Computed values

CCSD(T)//PBE0-D3(BJ) gives the gas-phase reaction HfEt(OMe)3 → HfH(OMe)3 + C2H4 (remark: not checked against measurements) an activation enthalpy at 298 K (one step) of 151.7 kJ/mol.
PBE0-D3(BJ)/SMD//B3LYP-D4 gives the H3PO4-assisted Si(NH2)2(OH)-NHSiH3 + H2O reaction (aqueous Si–N cleavage, silicon nitride cluster model) (3 additional explicit H₂O, etchant at 1 mol L⁻¹, associative reaction path) (remark: this method missed its lab check) a Gibbs energy of the fourth transition state relative to the separated reactants (H transfer, 25 °C) of -39.9 kJ/mol, a Gibbs energy of the fourth intermediate relative to the separated reactants (adduct, 25 °C) of -52.9 kJ/mol, a Gibbs energy of the fifth transition state relative to the separated reactants (Si-O breaks, 25 °C) of -18.0 kJ/mol, a Gibbs energy of the fifth intermediate relative to the separated reactants (adduct, 25 °C) of -56.1 kJ/mol, a Gibbs energy of the sixth intermediate relative to the separated reactants (adduct, 25 °C) of -22.7 kJ/mol and a Gibbs energy of the seventh intermediate relative to the separated reactants (adduct, 25 °C) of -38.1 kJ/mol.
rev-vdW-DF2 predicts that HCO adsorbed on Ru(0001) precovered with 1.9 (EtCp) per nm² (1.59 nm² cell) (remark: this method missed its lab check on clean surfaces; an adsorbed state may be short-lived) has a formation energy (against CH4(g), H2O(g) and H2(g)) of 1.26 eV.
DD-r²SCAN predicts that a H_i center in A-La2O3 (charge-state-specific ground-state geometry) (remark: not checked against measurements) has a lowest principal value of the elastic dipole (positive if it expands the crystal) (charge -1, Fermi level at the valence band top) of 0.5 eV, a middle principal value of the elastic dipole (positive if it expands the crystal) (charge -1, Fermi level at the valence band top) of 5.1 eV and a highest principal value of the elastic dipole (positive if it expands the crystal) (charge -1, Fermi level at the valence band top) of 5.1 eV.
ωB97M(2)//PBE0-D3(BJ) gives the gas-phase reaction SbH2(SiMe3) → SbH2 + SiMe3 a bond dissociation enthalpy at 298 K of 261.4 kJ/mol.
r²SCAN predicts that the O_N–H_i pair in AlN (charge-state-specific ground-state geometry) (remark: the pair may not be bound; not checked against measurements) has a lowest principal value of the elastic dipole (positive if it expands the crystal) (charge +2, Fermi level at the valence band top) of -0.1 eV, a middle principal value of the elastic dipole (positive if it expands the crystal) (charge +2, Fermi level at the valence band top) of 1.1 eV and a highest principal value of the elastic dipole (positive if it expands the crystal) (charge +2, Fermi level at the valence band top) of 18.1 eV.
r²SCAN+rVV10 on rescaled rev-vdW-DF2 geometries gives H ingress at the Al-terminated (100) face of RuAl (H coverage 1.4 atoms/nm², from the most stable surface site to the most stable subsurface site up to 2.15 Å deep) (remark: not checked against measurements) an overall barrier (without zero-point energy) of 1.22 eV.
DD-PBE0 predicts that the O-site Cl dopant in a-InGaZnO4 (270 K/ps quench) (fourfold-coordinated O site, originally 1.83 Å from Ga, 2.02 Å from Zn, 2.14 and 2.21 Å from two In, Fermi level at the bottom of the conduction band, ½Cl2 and ½O2 as references) (remark: a learned potential made the glass; not checked against measurements; one site in one model; includes a lasting rearrangement of the glass) has a formation energy (charge -1) of 3.37 eV.
r²SCAN on HSE06 geometries predicts that the Mg_Zn–V_Zn pair in ZnO (charge -1, spin 1/2, about Cs symmetry, nucleus: Zn with 4 O at 1.96 to 1.99 Å, 3.56 Å from the atom with the most spin, mean of 2 alike) has a quadrupole coupling eQVzz/h of ⁶⁷Zn of 3.11 MHz and a net spin on the atom (in its Voronoi cell) of 0.000 electrons.
rev-vdW-DF2//r²SCAN+rVV10 gives the reaction Ru(EtCp)2 → C14H17Ru* + H* (by C-H scission, on the surface's metal atoms; Ru(EtCp)2 = bis(ethylcyclopentadienyl)ruthenium) at a full inhibitor layer of bis(dimethylamino)dimethylsilane (bound by SiMe2(NMe2)2 → SiC4H12N* + C2H6N*; 1.1 per nm²), less one molecule per cell, on bare (100) face of TiN (lateral cell area: 1.78 nm²) (remark: not checked against measurements) a reaction energy (from the separated reactants to the adsorbed products) of -0.96 eV.
ωB97M-V//ωB97X-D3(BJ) gives the gas-phase dissociation TiEtCl → TiCl + C2H5 (remark: not checked against measurements) a bond dissociation energy at 0 K of 2.54 eV.
r²SCAN gives a Br_i center in alpha-Al2O3 (in the lowest-energy configuration along its migration path) (remark: a rival form or path lies close; not checked against measurements) a lowest principal value of the elastic dipole (positive if it expands the crystal) (charge +1, Fermi level at the valence band top) of 29.0 eV, a middle principal value of the elastic dipole (positive if it expands the crystal) (charge +1, Fermi level at the valence band top) of 44.9 eV and a highest principal value of the elastic dipole (positive if it expands the crystal) (charge +1, Fermi level at the valence band top) of 51.9 eV.